First-principles data

* amorphous In-Zn mixed oxide with a molar In-to-Zn ratio of 1:2, Zn atom (bonded to 4 O; 3.34 Å from the defect) at interstitial H (charge -1; as H on metal; nearest metals In at 1.8 Å, Zn at 1.9 Å, Zn at 2.1 Å, In at 2.9 Å and In at 2.9 Å): DFT (r2SCAN) (remark: such values missed their lab check; a learned potential made the glass; usually not the lowest form at this charge; the sign means little, as η is near 1) ⁶⁷Zn NMR quadrupolar coupling parameter C_Q 13.5 MHz, η (EFG) 0.91
* wurtzite gallium nitride, magnesium substitutional on gallium complexed with a silicon substitutional on gallium (Mg_Ga–Si_Ga), charge 0, C1 symmetry, local vibrational mode: the 5th highest of 9, mostly of atoms other than the defect's Si, in a phonon gap: DFT (r2SCAN) fraction of the mode's kinetic energy on an N atom 1.79 Å from the defect's Si (larger fraction of 2 such atoms) 0.28, fraction of the mode's kinetic energy on one N atom 1.78 Å from the defect Si atom 0.23, fraction of the mode's kinetic energy on an N atom 1.79 Å from the defect's Si (smaller fraction of 2 such atoms) 0.16, fraction of the mode's kinetic energy on one N atom 1.74 Å from the defect Si atom 0.15, fractional contribution to the mode kinetic energy from a Mg atom in the neighbourhood of the defect 0.02
* unbroken Si–O bond near the interface of HfO2/SiO2 on (110) silicon, 1.0 Å into the amorphous SiO2 from interface 1, the upper (110) face of Si against SiO2, total charge 0, reaction: among the atoms of Si-O + H2O, a step that breaks O-H and forms O-H, O-Hf and Si-O: RPBE + transition-state theory with a kT/h prefactor (remark: one path at one site in one model; a more direct path may be much lower; may include a change elsewhere in the stack; not checked against measurements) log10(kf/s⁻¹) with zero-point energy correction at 125 °C 5.5, log10(kf/s⁻¹) with zero-point energy correction at 400 °C 8.8, common logarithm of the zero-point-corrected back-reaction rate in s⁻¹ at 125 °C 10.6, common logarithm of the zero-point-corrected back-reaction rate in s⁻¹ at 400 °C 11.8
* elementary step Al(CH3)2* + * → Al(CH3)* + CH3* on Rh(100): r2SCAN+rVV10//rev-vdW-DF2 (remark: this method puts whole depositions too far uphill) ΔrE for separately adsorbed species -0.71 eV
* monoclinic hafnium oxide (No. 14), fluorine substitutional on oxygen complexed with a scandium substitutional on hafnium (F_O–Sc_Hf), most favourable atomic arrangement for each defect charge: HSEsol (remark: not checked against measurements) P_min (q = 0), lowest principal value of the elastic dipole tensor Pij (P > 0 for expansion) -2.7 eV, median of the three elastic dipole tensor eigenvalues for the defect with charge 0 (positive when the crystal tends to expand) 0.4 eV, largest principal value of the elastic dipole tensor in charge state 0 (positive for lattice expansion) 2.0 eV
* a-InGaZnO (In:Ga:Zn = 3:1:1), In atom (neighbours O at 2.15, 2.28, 2.29, 2.29 and 2.35 Å; H at 1.73 Å; nearest metal Ga at 3.16 Å; 1.73 Å from the defect) at interstitial H (charge -1; as H on metal; nearest metals In at 1.7 Å, Ga at 2.4 Å, Ga at 2.9 Å, In at 2.9 Å and In at 3.2 Å): r2SCAN ΔSCF (remark: not checked against measurements; a learned potential made the glass; usually not the lowest form at this charge; without the cell's charged background, about 0.2 eV higher per unit of positive charge) In 3d core-level binding energy shift relative to the In average in the defect-free film -0.27 eV
* polar orthorhombic Hf0.5Zr0.5O2 (space group 29) with cation-site Er at 6.25% and compensating O vacancies on 1.56% of the O sublattice, (111) epitaxial film, biaxial strain of 0%, alloy modelled by one Hf15Zr15Er2O63 SQS, spatially uniform switching by oxygen transit through the metal planes, via Pbcm: DFT (PBEsol) (remark: not checked against measurements) polarisation switching barrier 150.8 meV per formula unit, energy difference between the reversed and initial states at fixed dopant positions 3.1 meV per formula unit, Ps = ΔP/2 along the c axis 66.3 μC/cm²
* amorphous In-Zn mixed oxide with a molar In-to-Zn ratio of 1:1, In atom (bonded to 5 O; 3.23 Å from the defect) at interstitial H (charge -1; as a hydroxyl; nearest metals Zn at 2.5 Å, Zn at 2.6 Å, Zn at 2.7 Å, In at 2.9 Å and Zn at 3.2 Å): DFT (r2SCAN) (remark: not checked against measurements; a learned potential made the glass; it may ionize in a larger cell; metals trap two of the electrons, and in HSE06 such forms are almost never as stable as charge +1; without the cell's charged background, about 0.2 eV higher per unit of positive charge; with the core hole its sign may differ) initial-state In 1s core-level binding energy shift relative to the In average in the defect-free film 0.00 eV, initial-state chemical shift of the In 1s XPS binding energy from the same atom's defect-free value 0.02 eV
* *Ni(CH2CHCH2)2 → *Ni(CH2CHCH2) + *CH2CHCH2 on NiSi(111) (Ni/Si-terminated, Si precoverage 2.6 nm⁻²), surface cell area 1.16 nm²: rev-vdW-DF2 (remark: this method missed its lab check on clean surfaces' barriers) energy barrier for the surface reaction from the adsorbed initial state 0.33 eV, transition-state energy relative to the gas-phase reactant -1.45 eV, difference in gas-referenced transition-state energy between the covered and clean surfaces (covered − clean) 1.15 eV
* (111) face of bare iridium, ordered monolayer of the carboxylic acid C7H5F9O2 (R-COOH → RCOO* + ½ H2, R = 1H,1H,2H,2H-perfluorohexyl), Γ = 3.14 molecules nm⁻², 2/cell: r2SCAN+rVV10 on rev-vdW-DF2 geometries (remark: not checked against measurements; a thicker slab probably binds a little more strongly) per-molecule reaction energy ΔEr (from the uncoated surface and gaseous reactant, ΔEr < 0 favorable) -1.47 eV
* niobium (No. 229), oxygen interstitial complexed with a vacancy (O_i–v_Nb): RPBE + defect scattering theory residual resistivity per atomic percent in the dilute limit 7.51 μΩ cm per at.%
* perovskite CaTiO3 with 3 Nd for Ca and 3 Al for Ti in 8 formula units, one quasi-random cell, stress-free, space group P1, pseudocubic axes a ≤ b ≤ c: DFT (LDA) (remark: not checked against measurements; the perovskite cell's tilts and polarity may come from its cation order; includes local shifts around the defects) mean polar off-centring of titanium along the a axis 0.001 Å, average polar displacement of Ti along b 0.020 Å, avg. Ti polar shift ∥ c 0.037 Å
* 4H-silicon carbide (No. 186), scandium substitutional on silicon complexed with a vanadium substitutional on silicon, 4H polytype, charge -1, spin 1/2, on the quasi-cubic site of Si and the quasi-cubic site of Si, about C1 symmetry, nucleus: Si with 4 C at 1.83 to 1.90 Å, 3.15 Å from the atom with the most spin: DD-PBE0 on HSE06 geometries (remark: the isotropic part lacks core polarization) isotropic hyperfine interaction with the ²⁹Si nucleus -27.9 MHz, anisotropic part b of the silicon-29 hyperfine interaction (where A∥ = a + 2b) -1.38 MHz
* the aqueous conversion of [Ce(C4H5O6)(H2O)6]³⁺ (dodecahedral, singlet, ligand bound by 1 alcohol O and 1 carboxyl O, protonated at alcohol O and carboxyl O ×2) to [Ce(C4H5O6)(H2O)7]³⁺ (tricapped trigonal prismatic, singlet, ligand bound by 1 alcohol O and 1 carboxyl O, protonated at alcohol O and carboxyl O ×2), balanced by liquid water; ligand, in any protonation state: L-tartrate: PBE0-D3(BJ)/SMD//B3LYP-D4 with no outer waters (remark: not checked against measurements) ΔG°(25 °C) 8.5 kJ mol⁻¹
* activated complex for oxygen diffusion into the aluminum-terminated (110) face of Al3Ti, weakest-bound atom of a 5.7 atoms/nm² O adlayer (4 per supercell), between its preferred adsorption site and its preferred subsurface site in the top 2.15 Å, others still adsorbed: rev-vdW-DF2 (remark: the highest saddle may be that of a move along the surface; the saddle leads to a state with another adatom moved) largest O-induced displacement of a host atom (all O atoms in the cell combined) 0.60 Å
* Co_Al defect at the Σ9 (221)[1-10] symmetric tilt GB in CsCl-type RuAl, boundary loaded with 1.25 solute atoms per nm²: r2SCAN + Landauer transport (remark: this method missed its lab check on pure metals' clean boundaries; what a magnetic solute adds depends strongly on the functional; the functionals differ on the solute's moment; may not be converged) solute-induced increase in specific grain boundary resistance 0.147 fΩ m², specific resistance 0.997 fΩ m², mean electron reflectivity 57.9 %, Landauer conductance per unit area 0.5806 ×10¹⁵ S/m²